Computed values

| formula | space group | system | theory | remark | result | expt. |
|---|---|---|---|---|---|---|
| ordered Si0.5Ge0.1Sn0.4 | R3m | - | LAK | doubtful: it includes the strain energy of another functional's geometry | energy of formation 0.16 eV per atom | - |
| Ca5Ga2P4 | Cmce | at 6 GPa | r2SCAN meta-GGA | - | volume 23.9 Å³ per atom | - |
| RbGaBiH | P3m1 | - | optB88-vdW | - | lowest optical phonon at the zone centre (negative if imaginary) 69.59 cm⁻¹ | - |
| 8H-ZnS | - | -2.4% biaxial strain parallel to (11-20) | DFT-LDA | - | computed smallest direct gap 2.103 eV | unstrained ZnS (8H, P63mc): band gap = 3.83 eV |
| Ni12AlP3 | P4/mmm | at 12 gigapascals | GGA-PBEsol | - | density of states within about 0.4 eV of the Fermi level 0.693 states/eV per atom | - |
| Co2Pd3 | C2/m | - | GGA-PBEsol | - | volume 13.1 Å³ per atom | - |
| K2Ti4O9 | C2/m | at 12 gigapascals | r2SCAN+D3(BJ) | doubtful | mean electron mass 2.43 electron masses | - |
| Cu3SbSe4 | I-42m | -2.25% (110) biaxial strain, out-of-plane dimension fixed | r2SCAN meta-GGA | - | computed band gap 0.00 eV | unstrained Cu3SbSe4 (I-42m): band gap = 0.31 eV (300 K, reported gaps scatter widely, probably defects, absorption) |
| ordered Sr0.25Ca0.75Cu | P3m1 | - | HSE06 hybrid DFT | - | computed band gap 0.00 eV | - |
| ScCr2Ge2 | I4/mmm | - | HSE06 hybrid DFT | - | volume 17.4 Å³ per atom | - |
| ordered LaAu2ZnAl0.5Ga0.5 | C222 | - | HSEsol | - | volume 20.6 Å³ per atom | - |
| BaIr2Tl5 | Immm | - | GGA-PBEsol | - | density of states within about 0.2 eV of the Fermi level 0.480 states/eV per atom | - |
| AgAuS | Ima2 | - | DFT-LDA | - | computed band gap 0.00 eV | - |
| CrMn2Cl6 | C2/m | - | DFT-LDA | doubtful: it includes the strain energy of another functional's geometry | energy of formation -1.12 eV per atom | - |
| BaZnInGa2 | Imm2 | - | GGA-PBEsol | - | volume 23.0 Å³ per atom | - |
| ordered HfS0.5Te1.5 | C2/m | +2% biaxial strain parallel to (100) | r2SCAN+D3(BJ) | - | volume 31.0 Å³ per atom | - |
| Fe2CrCSn | P4/mmm | +2% (001) biaxial strain, out-of-plane dimension fixed | GGA-PBEsol | doubtful | magnetocrystalline anisotropy (positive for an easy axis) 0.016 meV/atom; magnetocrystalline anisotropy per volume (positive for an easy axis) 0.212 MJ/m³ | - |
| YCuAl4Ge2 | R-3m | - | MACE-MPA-0 (machine-learned potential) | without LO-TO splitting | top optical phonon 279 cm⁻¹ | - |
| Cu2Ga2S3Te | C2 | - | r2SCAN meta-GGA | without LO-TO splitting | top optical phonon 337 cm⁻¹ | - |
| Mn3FePd2 | P4/mmm | - | DFT-LDA | - | density of states within about 0.2 eV of the Fermi level 0.899 states/eV per atom; spin polarisation near the Fermi level 25.85 %; largest spin moment on one atom 3.550 μB | - |
| Ir5Ni3 | I-4m2 | -2.4% (001) biaxial strain, out-of-plane dimension fixed | HSE06 hybrid DFT | - | density of states within about 0.2 eV of the Fermi level 0.898 states/eV per atom; energy relative to the unstrained cell 36.37 meV/atom; mean in-plane stress, positive in tension -20.33 GPa | - |
| ordered Hf0.8Zr0.2SeTe | P3m1 | - | rMS-RPBEl | - | density of states within about 0.4 eV of the Fermi level 0.226 states/eV per atom | - |
| PbZn3S2Se2 | Pmm2 | - | DFT-LDA | - | volume 23.2 Å³ per atom | - |
| FePt4Zn | P4/mmm | -4.5% biaxial strain parallel to (001) | PBEsol+SOC | - | net moment 0.54 μB per atom | - |